| Compound | Space group | Case | Theory | Remark | Result |
|---|---|---|---|---|---|
| single Ar atom inserted into amorphous Ti35Si22N43 | - | in one cell, at the most stable site, with nearby atoms Ti 2.83, N 2.90, N 2.91, N 3.03, Ti 3.15, N 3.21, Si 3.25, Ti 3.46 Å away | DFT (r2SCAN) | a learned potential made the glass | Ar Bader charge -0.07 e; approximate partial volume of Ar 9.5 Å³; greatest distance moved by a host atom (one of the silicon atoms) 0.70 angstrom |
| PtAl2 intermetallic | Fm-3m | V_Pt–Ar complex, Ar coordinated by 8 Al | DFT (r2SCAN) | - | Bader charge on Ar -0.20 e; V_Bader(Ar) 23.6 Å³ |
| SnO2 (amorphous) | - | one Ar atom, solute at rest in its lowest-energy site in one amorphous cell, centred 1.42 Å from the nearest atom of the solute-free host, minimum solute–host separation r(Ar–O) = 2.47 Å | r2SCAN+rVV10 | a learned potential made the glass; bonds of the glass change | Ar Bader charge -0.01 e; displacement of the most displaced atom of the amorphous host 1.09 angstrom; deformation energy of the glass 0.63 eV; residual deformation energy of the host after guest removal 0.04 eV |
| Y2O3 (amorphous) | - | one Ar atom, solute at rest in its lowest-energy site in one amorphous cell, centred 2.14 Å from the nearest atom of the solute-free host, minimum solute–host separation r(Ar–Y) = 2.73 Å | r2SCAN+rVV10 | a learned potential made the glass; bonds of the glass change | Ar Bader charge -0.05 e; displacement of the most displaced atom of the amorphous host 0.92 angstrom; deformation energy of the glass 0.60 eV |